Simulation summary

unsupported 6-cation-layer HfO$_2$ (010) slab cleaved from the monoclinic P21/c phase, with 3 adsorbed H$_2$O per face in a 26 Å² surface unit cell | HSE06 on r2SCAN+rVV10 geometries (remark: not checked against measurements; some molecules are loosely bound and turn easily; sensitive to the arrangement of H) | absolute vacuum-level difference between the two surfaces: 0.02 eV | ionisation potential shift relative to the clean slab (measured from the bulk valence band maximum, averaged over the two faces): -2.56 eV